compound & theory & spin-orbit-corrected G0W0 inversion energy (positive for normal, negative for inverted ordering) [eV] & one-shot GW bandgap at the same k-point, neglecting spin-orbit interaction [eV] \\
\hline
zinc-blende InSb & G0W0 from HSE06, with HSE06's spin-orbit coupling & 0.10 & 0.37 \\
zinc-blende GaSb & G0W0 from HSE06, with HSE06's spin-orbit coupling & 0.86 & 1.10 \\